Computed values

r²SCAN+rVV10 run on γ-InSe (R3m) doped with N on 2% of the Se sites (3.4×10²⁰ cm⁻³), bulk layered crystal, periodic array of neutral dopants, site beside 3 In (in its layer's lower half, along z), at the undoped r2SCAN+rVV10 lattice, a competing form, moved to the site beside 3 In (in its layer's upper half, along z), site symmetry 3m (remark: not checked against measurements) finished: energy relative to the preferred form with site symmetry 3m = 0.00 eV, mean nearest-neighbor distance of N = 2.138 Å, displacement of N from the lattice site = 0.68 Å, magnetic moment per dopant = 0.97 μB